DFT results

When ideal β-cristobalite BeF₂ is calculated with DFT-r2SCAN, the net magnetic moment μ is 0.0 Bohr magnetons per atom.
When Mn₂FeAs (Cmcm) is calculated with DFT-r2SCAN, the net magnetic moment μ is 0.0 Bohr magnetons per atom.